Calculated properties

ScPb [Pnma] | GGA-PBEsol | cell volume per atom: 24.5 Å³ per atom